DFT results

We ran PBEsol+SOC on Fe4Co7Pt3 (P4mm) and found that its DOS within ~0.4 eV of EF is 0.959 states/eV per atom, its maximum spin magnetic moment on a single atom is 2.726 μB and its magnitude of the largest atomic orbital magnetic moment is 0.091 μB.

We ran r²SCAN+SOC on Va_Rh[0] (next to 4 Mo and 8 Rh) in MoRh2 (Cmcm) (36-atom cell) and found that its DOS within ~0.4 eV of EF is 0.782 states/eV per atom.

We ran DFT-LDA on Ni2Pt2Al3Si5 (Fmm2) (remark: doubtful) and found that its DOS within ~0.4 eV of EF is 0.257 states/eV per atom.

When Va_Zr[0] in Zr2MoB6 (P6/mmm) (27-atom cell) is calculated with hybrid DFT (HSE06), the DOS within ~0.4 eV of EF is 0.221 states/eV per atom.

When Sc5Te3 (P63/mcm) is calculated with DFT-LDA, the DOS within ~0.4 eV of EF is 0.896 states/eV per atom.

When Ti15WSn4C8P4 (P3m1) is calculated with DFT (r2SCAN), the DOS within ~0.4 eV of EF is 0.361 states/eV per atom.

We ran DFT (r2SCAN) on W_Ti (site 2 of 2) in ZrTi4N2 (R-3m) (1 in 16) and found that its DOS within ~0.4 eV of EF is 0.840 states/eV per atom.

When Fe5Ge3 (P63/mcm) is calculated with hybrid DFT (HSE06) (remark: doubtful: the cell isn't fully relaxed), the DOS within ~0.4 eV of EF is 0.425 states/eV per atom, the electron spin polarization in an energy window around EF is -40.75 % and the maximum spin magnetic moment on a single atom is 3.223 μB. When Fe5Ge3 (B8_2, P63/mmc) is measured, the ordered moment is 2.4 μB (for Fe, 0 K, 2c site).

We ran v2-sregTM on BaZnSi (P63/mmc) and found that its DOS within ~0.4 eV of EF is 0.388 states/eV per atom.

When Ir3Rh15Al16Ga2 (C2/m) (far pair) is calculated with hybrid DFT (HSE06), the DOS within ~0.4 eV of EF is 0.231 states/eV per atom.

We ran DFT-LDA on Ca2Rh3Zn (R-3m) and found that its DOS within ~0.4 eV of EF is 0.904 states/eV per atom.

When a neutral Sc-on-V antisite in ScVF6 (Fm-3m) (32-atom cell) is calculated with DFT (PBEsol), the DOS within ~0.4 eV of EF is 0.377 states/eV per atom, the electron spin polarization in an energy window around EF is 100 %, the total magnetization of the cell is 6 μB and the maximum spin magnetic moment on a single atom is 1.585 μB.

We ran DFT (PBEsol) on Ga_C[0] in Ti4GaC2 (Cmcm) (42-atom cell) and found that its DOS within ~0.4 eV of EF is 0.544 states/eV per atom.

We ran DFT (PBEsol) on Sr2FeAuO6 (R-3) (remark: not the ground state; doubtful: the moment doesn't fit the electron count, so bands are partly filled on this k-mesh) and found that its DOS within ~0.4 eV of EF is 0.266 states/eV per atom, its electron spin polarization in an energy window around EF is -8.69 % and its maximum spin magnetic moment on a single atom is 2.621 μB.

We ran DFT-LDA on Fe4Pt2Pd5Ni5 (Cm) and found that its DOS within ~0.4 eV of EF is 0.977 states/eV per atom, its electron spin polarization in an energy window around EF is -56.19 % and its maximum spin magnetic moment on a single atom is 3.025 μB.

We ran DFT (r2SCAN) on pyrochlore Mn2Sb2O7 (remark: not the ground state) and found that its DOS within ~0.4 eV of EF is 0.133 states/eV per atom, its electron spin polarization in an energy window around EF is 96.49 % and its maximum spin magnetic moment on a single atom is 4.598 μB.

When Ca2Cu3NiAs4 (P-4m2) is calculated with HSE03, the DOS within ~0.4 eV of EF is 0.331 states/eV per atom.

We ran DFT (r2SCAN) on Pd_Au (next to 2 Al, 7 Au and 1 Sr) in SrAu10Al2 (P-1) (1 in 20) and found that its DOS within ~0.4 eV of EF is 0.254 states/eV per atom.

When CuAg4Al4 (I4/mmm) is calculated with DFT (PBEsol), the DOS within ~0.4 eV of EF is 0.296 states/eV per atom and the enthalpy of mixing ΔH_mix from the I4/mmm end members Cu5Al4 and Ag5Al4 is 29.42 meV atom⁻¹.

We ran rMS-RPBEl on BaSrPt (P3m1) and found that its DOS within ~0.4 eV of EF is 0.489 states/eV per atom.

We ran r²SCAN+SOC on NbAl2W12 (I4/m) and found that its DOS within ~0.4 eV of EF is 0.457 states/eV per atom and its enthalpy of mixing ΔH_mix from the I4/m end members AlW4 and NbW4 is 13.87 meV atom⁻¹.

We ran DFT (PBEsol) on Co8AlB3 (P422) and found that its DOS within ~0.4 eV of EF is 1.107 states/eV per atom, its electron spin polarization in an energy window around EF is -49.15 %, its maximum spin magnetic moment on a single atom is 0.961 μB and its enthalpy of mixing ΔH_mix from the I4/mcm end members Co2B and Co2Al is 48.87 meV atom⁻¹.

We ran HISS on Va_Bi[0] in HfZrBi (I4mm) (27-atom cell) and found that its DOS within ~0.4 eV of EF is 0.625 states/eV per atom.

We ran DFT-LDA on P_Se in Pt2AgSe4 (I41/amd) (1 in 16) and found that its DOS within ~0.4 eV of EF is 0.392 states/eV per atom.